{"compound": "trigonal Rb4Se3S", "space_group": "P3m1, #156", "method": "DFT (PBEsol)", "remark": "doubtful", "mean electronic dielectric constant ε∞": 3.889, "polarization-averaged long-wavelength refractive index": 1.972}